Computed values

crystal; space group; system; method; remark; result
H2S adsorbed on GaN(0001), with H on three in four of the top Ga atoms; -; coverage 0.95 per nm², intact; HSE06-D3//r²SCAN+rVV10; "not checked against measurements; the slab has an unscreened polarization field"; adsorption energy (negative if bound) -1.34 eV
TiAlN2; I41/amd; Au on Al's site, an ordered alloy; PBEsol on r²SCAN geometries; not checked against measurements; solution energy (against bulk Au and bulk Al) 7.00 eV
gaseous C2H6; -; name: ethane; r²SCAN-D4//ωB97X-D3(BJ); this method's mean absolute error is over its lab check's limit; vertical ionization energy 12.03 eV
amorphous InGaZnO4 quenched at 270 K/ps; -; "O atom (bonded to 2 Ga and 2 Zn; 2.70 Å from the defect) at an O vacancy holding one H (charge +1; as H on metal; the missing O was bonded to 1 In and 3 Zn; nearest metals Zn at 1.9 Å, Zn at 1.9 Å, Zn at 2.3 Å, In at 2.4 Å and Ga at 3.6 Å)"; DFT (r2SCAN); "not checked against measurements; a learned potential made the glass; without the cell's charged background, about 0.2 eV higher per unit of positive charge; with the core hole its sign may differ"; "initial-state O 1s binding-energy shift (relative to its element's mean in the defect-free film) 0.14 eV; initial-state O 1s binding-energy shift (relative to the same atom without the defect) 0.28 eV"
Ir(111), with a quarter layer of O in fcc hollows (2×2); -; "surface Ir atom (bonded to O and 9 Ir, and to Mg of the adsorbate; 1.3 Å below the adsorbate-free surface's top heavy atom) beside intact adsorbed MgCp2, coverage 0.98 per nm²"; r²SCAN ΔSCF on r²SCAN+rVV10 geometries; "its lab check passed, but had no case like this; partly dissociated, with a bond stretched by over 18%"; "core-level Ir 4f7/2 binding energy (from the Fermi level, calibrated to one measured line) 60.63 eV; core-level Ir 4f7/2 binding-energy shift (relative to the substrate's own line) -0.18 eV; initial-state part of the Ir 4f7/2 shift (relative to the substrate's own line) -0.28 eV; final-state (screening) part of the Ir 4f7/2 shift (relative to the substrate's own line) 0.10 eV"
zincite (ZnO); -; Er(Zn) defect, in the q = +1 charge state; DFT-PBEsol; -; "distance from Er to O (the 3 nearest O) 2.10 Å; stretching force constant between Er and O (the 3 nearest O) 11.5 eV/Å²; distance from Er to O (the 4th nearest O) 2.12 Å; stretching force constant between Er and O (the 4th nearest O) 10.0 eV/Å²"
pristine Ru(0001); -; "surface Ru atom (bonded to 9 Ru, and to Cl and Ta of the adsorbate; 0.1 Å above the adsorbate-free surface's top heavy atom; one of 2 alike) beside intact adsorbed TaCl5, θ = 0.99 nm⁻²"; PBEsol ΔSCF on r²SCAN+rVV10 geometries; its lab check passed, but had no case like this; "core-level Ru 3d5/2 binding energy (from the Fermi level, calibrated to one measured line) 279.79 eV; core-level Ru 3d5/2 binding-energy shift (relative to the substrate's own line) -0.20 eV"
H-terminated Si(100)-(2×1) (one H per dimer atom); -; "C atom (in C4H13N2Si; bonded to 3 H and N; one of 4 alike) of the adsorbed product of the step Si-H* + SiH(NMe2)3 → Si-SiH(NMe2)2* + HNMe2, θ = 0.85 nm⁻²"; PBEsol ΔSCF on r²SCAN+rVV10 geometries; "not checked against measurements; the product may have lower forms"; core-level C 1s binding-energy shift (relative to C bonded to 3 H and N in gaseous SiH(NMe2)3) -1.11 eV
amorphous In-Ga oxide (In:Ga = 1:2); -; "Ga atom (bonded to 4 O; 3.37 Å from the defect) at an O vacancy (charge 0; the missing O was bonded to 2 In and 2 Ga; nearest metals Ga at 1.5 Å, In at 1.9 Å, In at 2.3 Å, Ga at 2.5 Å and Ga at 3.4 Å)"; HSE06 on r²SCAN geometries; "such values missed their lab check; a learned potential made the glass"; quadrupole coupling C_Q of ⁷¹Ga -16.3 MHz
Hf0.5Zr0.5O2 with the monoclinic P21/c structure, Zn acceptors on 3.12% of the cation sublattice, O-site vacancies (1.56%) providing charge compensation; -; lattice-matched to the polar phase's (001) plane under 0% biaxial strain, own minimum-energy orientation, cation disorder from a single Zr16Hf15ZnO63 SQS; r²SCAN+rVV10; -; "effective coordination number of O 3.4; mean bond length of O 2.129 Å"
amorphous In-Ga-O with In:Ga = 3:1; -; "In atom (bonded to 6 O; to 5 O without the defect; 3.87 Å from the defect) at an O vacancy (charge 0; the missing O was bonded to 3 In and 1 Ga; nearest metals In at 1.9 Å, In at 2.2 Å, In at 2.5 Å, Ga at 3.1 Å and Ga at 3.5 Å)"; LAK on r²SCAN geometries; "such values missed their lab check, which had only other elements; a learned potential made the glass; it may ionize in a larger cell; includes a lasting rearrangement of the glass; the sign means little, as η is near 1"; quadrupole coupling C_Q of ¹¹⁵In 218 MHz
a free-standing (110) film of 10 cation layers cut from zinc blende (F-43m) AlN; -; indexed on a 4.4 × 4.4 × 4.4 Å cell, bare; one-shot HSE06 on r²SCAN+rVV10 orbitals and geometries; "this method missed its lab check; the k-mesh can miss a band edge"; ionisation energy (from the bulk band edge, mean of both faces) 7.00 eV